DFT results

Compound; Symmetry; System; Theory; Substitution energy [eV]
Sc5Si3; P63/mcm; Bi substituting for Si, 1 in 12; r2SCAN; 0.44